Simulation summary

According to r²SCAN+D4, Ge3Sb2Te5I2 [P-3m1] has a formation enthalpy of -0.1 eV/atom.